{"formula": "PdIn3", "sg": "Pm-3m", "xc": "LAK", "average volume per atom [Å3/atom]": 23}
{"formula": "niobium molybdenum sulfide NbMoS4", "sg": "P-6m2", "case": "(0001)-plane biaxial strain: +1.5%", "xc": "GFN1-xTB (tight binding)", "electronic density of states near the Fermi level (within about 0.2 eV) [states/eV per atom]": 0.769, "total energy per atom referenced to zero strain [meV per atom]": 4.171, "mean in-plane normal stress in the tension-positive convention [GPa]": 2.369}